Computed values

gas-phase reaction Rh(iPr-amd)(C2H4)2 → Rh(iPr-amd)(C2H4) + C2H4, iPr-amd: N,N'-diisopropylacetamidinato; a collision-limit estimate on r²SCAN-D4//PBE0-D3(BJ) (remark: not checked against measurements); log10(k∞,max/s⁻¹) at 200 °C 1.5; log10(k∞,max/s⁻¹) at 300 °C 4.6; log10(k∞,max/s⁻¹) at 400 °C 6.7
gas-phase reaction TaEtCl4 → TaCl4 + Et; a collision-limit estimate on ωB97M-V//PBE0-D3(BJ) (remark: not checked against measurements); log10(k∞,max/s⁻¹) at 200 °C -2.9; log10(k∞,max/s⁻¹) at 300 °C 1.0; log10(k∞,max/s⁻¹) at 400 °C 3.8
the gas-phase reaction InH2(NHMe) → InH2 + NHMe; a collision-limit estimate on PBE0-D3(BJ) (remark: not checked against measurements); log10(k∞,max/s⁻¹) at 200 °C -12.4; log10(k∞,max/s⁻¹) at 300 °C -7.1; log10(k∞,max/s⁻¹) at 400 °C -3.4
the gas-phase reaction Ba(dmamp)2 → Ba(dmamp) + dmamp, dmamp: 1-dimethylamino-2-methyl-2-propoxo; a collision-limit estimate on PBE0-D3(BJ) (remark: not checked against measurements); log10(k∞,max/s⁻¹) at 200 °C -22.9; log10(k∞,max/s⁻¹) at 300 °C -15.1; log10(k∞,max/s⁻¹) at 400 °C -9.6